DFT results

We ran DFT-PBE on In3Ga2Te3Se2 (C2/m) and found that its smallest interatomic separation is 2.845 Å.

When RuNi3N (C2/m) is calculated with DFT-PBE, the smallest interatomic separation is 1.857 Å.

We ran DFT-r2SCAN on GST (Cm) and found that its smallest interatomic separation is 2.710 Å.

When NbReGe4 (C2/m) is calculated with DFT-PBEsol, the smallest interatomic separation is 2.692 Å.

We ran DFT-PBEsol on PtPdGeSi (P2_1/m) and found that its smallest interatomic separation is 2.412 Å.

We ran DFT-PBEsol on PdNi2 (C2/c) and found that its smallest interatomic separation is 2.503 Å.

We ran DFT-PBEsol on RuNiGeSi (P21) and found that its smallest interatomic separation is 2.360 Å.

We ran DFT-PBEsol on IrTe2 (C2/m) and found that its smallest interatomic separation is 2.605 Å.